First-principles data

* MnRu2 (Cmcm): DFT-r2SCAN formation enthalpy 0.0 eV/atom
* Zr5Rh2Al4 (Pbam): DFT-r2SCAN formation enthalpy -0.7 eV/atom
* Ca2Rh (C2/m): DFT-r2SCAN formation enthalpy -0.3 eV/atom
* YZn2Ga2 (I4/mmm): DFT-r2SCAN formation enthalpy -0.5 eV/atom
* PrPdSb2 (P4/nmm): r2SCAN+rVV10 formation enthalpy -0.9 eV/atom
* CrNbO4 (I41md): r2SCAN+U formation enthalpy -2.7 eV/atom
* Na2CaNpF8 (I-4m2): r2SCAN+U formation enthalpy -3.8 eV/atom
* LaMg6Zn4 (P-6m2): DFT-r2SCAN formation enthalpy -0.2 eV/atom
* Rb2WBr4F2 (C2/m): r2SCAN+U+rVV10 formation enthalpy -1.8 eV/atom
* MnGa2Se4 (I-4): DFT-r2SCAN formation enthalpy -0.8 eV/atom
* VB4O7 (Cmcm): r2SCAN+U formation enthalpy -2.5 eV/atom
* LaY5P6 (C2/m): DFT-r2SCAN formation enthalpy -1.8 eV/atom